Simulation summary

Within DFT-r2SCAN, Ba2 Sr1 Zn2 (space group Cmmm, orthorhombic) is found to have a volume of 41.7 Å3/atom.

Within DFT-r2SCAN, Ba2 P3 Pd7 Zn1 (space group I-4m2, tetragonal) (remark: metallic, and in good metals electrons carry most of the heat) is found to have a bulk modulus divided by modulus of rigidity of 3.07, a longitudinal wave velocity of 4.21 km/s, a transverse sound velocity of 2.00 km/s, a mean sound speed of 2.25 km/s, a Debye temperature θ_D of 254 K and a κ_min of 0.65 W/m-K.

Within r2SCAN+rVV10, C5H4AgF3N2O3S (space group C2/c, monoclinic) is found to have a hole mass along the b-axis of 1.9 m₀ and an effective hole mass along the crystallographic c axis of 25 m₀.

I1 Pa1 S2 (space group Pmmn, orthorhombic) was studied in r2SCAN+rVV10, where its centre of gravity of the occupied I 5p states with respect to the top of the valence band equals -1.41 eV.